* La2InO2 (space group I4/mmm, tetragonal), ε_biax = +1.6% in the (001) plane: r2SCAN strain component in the direction normal to (001) -3.887 %